Calculated properties

r²SCANh gives PtTa7Nb7WO40 [Cm] a calculated band gap with spin-orbit coupling of 2.97 eV, a density of 4.94 g/cm³ and an energy above competing phases of 100 meV/atom. DFT (PBEsol) gives Zr7RhInAl [P4/mmm] a shear modulus of 51 GPa and a Young's modulus of 132 GPa. DFT (r2SCAN) gives the (100) facet of PtCuBe4 [F-43m, No. 216] a surface energy of 2.29 J/m2. r²SCAN+U predicts that Nd2Cu(SO4)2(TeO3)2 [P-1, No. 2] has a shear modulus of 30 GPa and a Young's modulus of 75 GPa. DFT (r2SCAN) gives CsW9N12 [P-62m, No. 189] a net magnetic moment of 0.00 μB/atom. DFT (r2SCAN) gives the (001) facet of ScVGe [P4/nmm, No. 129] (remark: on (001), next to Sc) a barrier to splitting gaseous CH4 in r2SCAN of 1.06 eV, a barrier to splitting adsorbed CH4 in r2SCAN of 1.21 eV, a transition-state energy for splitting CH4 in r2SCAN of 1.06 eV and an energy of CH4's fragments side by side in r2SCAN of 0.10 eV. DFT (r2SCAN) gives the (100) surface of Y2Si2O7 [Pnma] an ionization energy of 7.50 eV. DFT (r2SCAN) gives the (021) facet of La3Ge2Si [Cmcm, No. 63] (remark: on (021)) a barrier to splitting gaseous N2 in r2SCAN of 0.00 eV. DFT (r2SCAN) gives Co3Rh2Pd4 [C2/m, No. 12] a largest atomic moment of 2.26 μB, a magnetisation of 0.94 T, a size of the spin polarisation at Fermi level of 64 % and a lead of parallel spins over the best other order of 22 meV per magnetic atom. r²SCAN+rVV10 gives La4GaTe3 [P2/c, No. 13] a volume of 33.4 Å³/atom. DFT (r2SCAN) gives Nb7Ge2C6 [R-3m] a bulk modulus of 240 GPa. hybrid DFT (HSE06) predicts that Cs2Mg2PtTiSb2O12 [P312, No. 149] has a calculated band gap of 3.78 eV. DFT (r2SCAN) gives the (112) facet of Zn2BPN4 [I-4, No. 82] a surface energy of 1.96 J/m2. DFT (r2SCAN) gives the (010) surface of BaCu6Si2 [Cmcm] a work function of 3.06 eV. HSEsol predicts that Ca4TiN4 [P-1, No. 2] has a calculated least direct gap of 2.66 eV, a density of 3.19 g/cm³ and an energy above competing phases of -53 meV/atom. r²SCAN+U with independent particles and r²SCAN+U's gap predicts that La16Ni7VO24F16 [P-1, No. 2] (gap: own, wavelength: 589, thickness: 500) has a spread of the onset of absorption between polarisations of 0.35 eV, an absorption coefficient at 589 nm of 0.03 per μm, a limiting solar efficiency of a film 500 nm thick of 3.4 % and an electronic permittivity by independent particles of 4.07.